Simulation summary

optB88-vdW predicts that trigonal Ge2Se10Sn3 (space group P-3m1, trigonal) has a density of states within about 0.4 eV of the Fermi level of 0.339 states/eV per atom. DFT-LDA predicts that Pb substituting for In in tetragonal Mg-In-Sn compound Mg9InSn2 (space group P4/mmm, tetragonal) (1 in 4) has a density of states within about 0.4 eV of the Fermi level of 0.394 states/eV per atom. DFT-LDA predicts that a neutral O interstitial in MnSn4 (space group Fmmm) (30-atom cell) has a density of states within about 0.4 eV of the Fermi level of 0.708 states/eV per atom, a spin polarisation near the Fermi level of -0.15 %, a net spin moment of the cell of 0.128 μB and a largest spin moment on one atom of 2.668 μB. OFR2 gives a neutral Al-on-Mo antisite defect in tetragonal Mo-Ir-Al compound MoIr5Al4 (space group P4/mmm, tetragonal) (40-atom cell) a density of states within about 0.4 eV of the Fermi level of 0.294 states/eV per atom. DFT (PBEsol) predicts that orthorhombic Sr2MgCu3As4 (strontium magnesium copper arsenide) (space group C222, orthorhombic) has a density of states within about 0.4 eV of the Fermi level of 0.153 states/eV per atom. HISS predicts that Al substituting for Ni in rhombohedral Co-Ni-Sn compound CoNi2Sn4 (space group R-3m, rhombohedral) (12.5% Al) has a density of states within about 0.4 eV of the Fermi level of 0.317 states/eV per atom. DFT (r2SCAN) predicts that a neutral C-on-N antisite (site 2 of 4) in Hf3Zr2CN4 (space group R3m) (30-atom cell) has a density of states within about 0.4 eV of the Fermi level of 0.247 states/eV per atom. hybrid DFT (HSE06) predicts that a neutral Pd vacancy in CaLaPd2As2 (space group P-3m1) (24-atom cell) has a density of states within about 0.4 eV of the Fermi level of 0.261 states/eV per atom. DFT (r2SCAN) gives a neutral missing Cu atom in tetragonal Ag-Cu compound Ag3Cu (space group P4/nmm, tetragonal) (32-atom cell) a density of states within about 0.4 eV of the Fermi level of 0.275 states/eV per atom. r2SCAN+SOC predicts that a neutral C interstitial in Ta3W13 (space group Amm2) (32-atom cell) has a density of states within about 0.4 eV of the Fermi level of 0.353 states/eV per atom. BEEF-vdW predicts that tetragonal YPdZnGe2 (yttrium palladium zinc germanide) (space group I-4m2, tetragonal) has a density of states within about 0.4 eV of the Fermi level of 0.249 states/eV per atom. vdW-DF3-opt2 gives a neutral Ta-on-Ni antisite defect in hexagonal TaNiGe (tantalum nickel germanide) (space group P-62m, hexagonal) (27-atom cell) a density of states within about 0.4 eV of the Fermi level of 0.591 states/eV per atom. DFT (PBEsol) gives cubic Ta-Mn-Ga compound TaMn4Ga (space group F-43m, cubic) a density of states within about 0.4 eV of the Fermi level of 1.151 states/eV per atom, a spin polarisation near the Fermi level of 26.98 % and a largest spin moment on one atom of 0.669 μB. LAK gives B substituting for Si (next to 3 Ge and 1 Si) in Sn3Ge5Si4 (space group Pm) (25% B) a density of states within about 0.4 eV of the Fermi level of 0.184 states/eV per atom. HISS predicts that WRu12 (space group Im-3) has a density of states within about 0.4 eV of the Fermi level of 0.835 states/eV per atom. DFT (PBEsol) predicts that a neutral Ge-on-C antisite defect in monoclinic CGe5Si2 (space group Pm, monoclinic) (32-atom cell) has a density of states within about 0.4 eV of the Fermi level of 0.093 states/eV per atom.